Simulation summary

According to DFT (PBE), a neutral Ga monovacancy (VGa) in AlGaMgO4 (#160) (28 atoms/cell) has an average displacement of first-nearest-neighbor atoms away from the defect site of 0.089 Å and a greatest distance moved by any host atom of 0.543 Å.